{"formula": "scission of the Si-N bond of Si(NHSiH3)(NH2)2-NHSiH3 (a Si3N4 model cluster) by H2F3⁻ in aqueous solution", "case": "associative pathway, 3 additional explicit waters, etchant concentration 1 mol/L", "xc": "B3LYP-D4/C-PCM", "remark": "this method missed its lab check; probably overstates the barrier, as another protonated group would leave first; ωB97M-V's Si-N barriers are far below those from measured etch rates", "Gibbs energy rise at 25 °C (between the two points that set ωB97M-V's barrier) [kJ/mol]": 49.6}
{"formula": "aqueous cleavage of the Si-Ge bond of SiH2-Ge on an edge of a ten-atom cage cut from silicon and capped with H, as on a (100) face, with Si elsewhere (a cluster model of SiGe) by HF", "case": "associative pathway, 3 additional explicit waters, etchant concentration 1 mol/L", "xc": "B3LYP-D4/C-PCM", "remark": "this method missed its lab check; rough, as its top isn't a saddle; ωB97M-V's barriers for Ge and SiGe are far above those from measured etch rates", "Gibbs energy rise at 25 °C (between the two points that set ωB97M-V's barrier) [kJ/mol]": 117.8}
{"formula": "Nb–N bond cleavage in NbO(OH)2-NHNbO(OH)2 (a cluster model of the oxidized niobium nitride surface) by F⁻ in aqueous solution", "case": "3 added explicit waters, c(etchant) = 1 mol/L, via initial addition of the new group to the metal", "xc": "B3LYP-D4/C-PCM", "remark": "this method missed its lab check; the metal has fewer neighbors than in many solids, so may react far more easily than its film; the metal may hold too few waters; ωB97M-V's barriers on metals are below measured ones; forms with a further bridge, which can be much lower, were left out", "Gibbs energy rise at 25 °C (between the two points that set ωB97M-V's barrier) [kJ/mol]": 24.3}
{"formula": "wet-etch step in which HF in water breaks the Ge-Si bond of the SiGe cluster model GeH2(SiH3)-SiH3", "case": "adduct-free direct pathway, 1 M etchant, 6 added explicit waters", "xc": "B3LYP-D4/C-PCM", "remark": "this method missed its lab check; ωB97M-V's barriers for Ge and SiGe are far above those from measured etch rates", "Gibbs energy rise at 25 °C (between the two points that set ωB97M-V's barrier) [kJ/mol]": 178.2}
{"formula": "aqueous cleavage of the Si-Si bond of Si(OH)3-SiH2CH3 (a cluster model of carbon-doped silicon) by water", "case": "in neat water with 3 additional explicit waters, associative route", "xc": "B3LYP-D4/C-PCM", "remark": "this method missed its lab check", "Gibbs energy rise at 25 °C (between the two points that set ωB97M-V's barrier) [kJ/mol]": 135.8}
{"formula": "the aqueous cleavage of the Si-O bond of Si(CH2OH)(OH)2-OSiH3 (a cluster model of a low-k film or a silane's monolayer) by F⁻", "case": "3 further explicit waters, etchant at 1 mol/L, associative path", "xc": "B3LYP-D4/C-PCM", "remark": "this method missed its lab check", "Gibbs energy rise at 25 °C (between the two points that set ωB97M-V's barrier) [kJ/mol]": 67.7}
{"formula": "wet-etch step in which H3PO4 in water breaks the Si-O bond of the SiO2 cluster model Si(OSiH3)F2-OSiH3", "case": "associative pathway, 2 additional explicit waters, etchant concentration 1 mol/L", "xc": "B3LYP-D4/C-PCM", "remark": "this method missed its lab check", "Gibbs energy rise at 25 °C (between the two points that set ωB97M-V's barrier) [kJ/mol]": 56.1}
{"formula": "the aqueous oxidation of the Ge-Si bond of GeH2(SiH3)-SiH3 (a cluster model of SiGe) by Br2", "case": "3 further explicit waters, etchant at 1 mol/L, one-step oxidation", "xc": "B3LYP-D4/C-PCM", "remark": "this method missed its lab check; ωB97M-V's barriers for Ge and SiGe are far above those from measured etch rates", "Gibbs energy rise at 25 °C (between the two points that set ωB97M-V's barrier) [kJ/mol]": 83.4}